First-principles data

ScB2 (0001) (P6/mmm)/CoSn2 (100) (I4/mcm) interface by r2SCAN+rVV10 -> work of interfacial separation 2.58 J/m², shortest interfacial contact distance 2.38 Å, contact potential across the interface 1.28 eV
Im-3m Cs(110) on F-43m AlP(110) by r2SCAN+rVV10 with HSE06 band edges (remark: this method failed a lab check: a barrier's change between two metals on one substrate) -> n-type Schottky barrier 0.350 eV, p-type Schottky barrier 1.91 eV
SrMg2Bi2 (0001) (P-3m1)/WSe2 (0001) (P6_3/mmc) heterointerface by r2SCAN+rVV10 with HSE06 band edges -> VBM of the film relative to the substrate 1.45 eV, CBM of the film relative to the substrate 0.600 eV
NiAs (10-10) (P6_3/mmc)/BiGaO3 (001) (Pcca) interface by r2SCAN+rVV10 -> shortest interfacial contact distance 1.82 Å, interface dipole potential step ΔV 0.614 eV
Fm-3m LaH2(111) on P63/mmc Ti(0001) by r2SCAN+rVV10 -> work of interfacial separation 2.33 J/m², shortest interfacial contact distance 1.99 Å, contact potential across the interface -2.09 eV
GaN/In0.125Al0.5Ga0.375N, strained to GaN (10−10) by HSE06+SOC -> CBM of the second layer relative to the first layer 0.125 eV, calculated bandgap of the first layer 3.22 eV, calculated bandgap of the second layer 3.47 eV
YRh2 (100) (Fd-3m) contact on Ca3WO6 (010) (P2_1/c) by r2SCAN+rVV10 with HSE06 band edges (remark: this method failed a lab check: a barrier's change between two metals on one substrate) -> n-type Schottky barrier 1.16 eV, p-type Schottky barrier 3.46 eV
In0.8125Al0.1875As/AlSb, strained to InAs (001) by HSE06+SOC -> CBM of the second layer relative to the first layer 1.12 eV, VBM of the first layer relative to the second layer -0.294 eV, calculated bandgap of the first layer 0.589 eV, calculated bandgap of the second layer 1.42 eV